compound & system & method & remark & IIR per cell (E ⊥ surface) [km/mol] \\
\hline
hydroxylated α-cristobalite SiO2(101) (single silanols, 4.9 OH/nm²) & band of the Hf-O stretch of O bonded to Hf and Si (mixed with the symmetric Si-Cl stretch of Cl bonded to Si; skeletal bend at Si bonded to three Cl and O; one mode per cell) at the reacting site after the step Hf-O-H* + SiCl4 → Hf-O-SiCl3* + HCl (earlier: HfCl4 binds at O-H and loses Cl as HCl, then H2O replaces the grafted group's Cl with OH, releasing HCl (three times)), in-plane cell area of 1.6 nm² & rev-vdW-DF2 & not checked against measurements; the product may have lower forms & 0.0 \\